{"formula": "reaction MoO2(acac)2* → MoO(acac)2* + O* on Mo(321)", "case": "acac: acetylacetonate", "xc": "rev-vdW-DF2", "remark": "this method missed its lab check; the barrier may be far too high, as the path may not begin at the reactant's lowest pose", "activation barrier from the adsorbed reactant [eV]": 1.50, "energy of the transition state relative to the gas-phase reactant [eV]": -5.22}
{"formula": "surface reaction HCHO_ads → HCO_ads + H_ads on Ir(111) with 3.9 × 10¹⁴ cm⁻² of preadsorbed CH", "case": "supercell area of 1.03 nm²", "xc": "RPBE//rev-vdW-DF2", "remark": "the saddle is mainly another motion than the bond's breaking", "activation barrier from the adsorbed reactant [eV]": 0.18, "reverse activation barrier from the separately adsorbed products [eV]": 0.74}
{"formula": "dissociation of adsorbed CH3NH2 into adsorbed CH3NH and H on Ru(10-15)", "xc": "RPBE//rev-vdW-DF2", "activation barrier from the adsorbed reactant [eV]": 0.90, "energy of the transition state relative to the gas-phase reactant [eV]": 0.04}
{"formula": "the reaction SiHCl3* → SiHCl2* + Cl* on Rh(111)", "xc": "optB88-vdW//rev-vdW-DF2", "remark": "the same calculation in rev-vdW-DF2 missed its lab check; it probably has a faster way to split", "activation barrier from the adsorbed reactant [eV]": 0.38, "energy of the transition state relative to the gas-phase reactant [eV]": -0.26}
{"formula": "elementary step *SiI → *I + *Si on the Si-terminated tetragonal MoSi2(112) surface", "xc": "optB88-vdW//rev-vdW-DF2", "remark": "the same calculation in rev-vdW-DF2 missed its lab check; the surface itself rearranges", "activation barrier from the adsorbed reactant [eV]": 0.00}
{"formula": "the reaction cyclo[C(CH2CH3)(SiCl2)CHCHCHCH]* → (EtCp)* + SiCl2* on Ru/Si-terminated CsCl-type RuSi(110)", "xc": "RPBE//rev-vdW-DF2", "activation barrier from the adsorbed reactant [eV]": 0.86}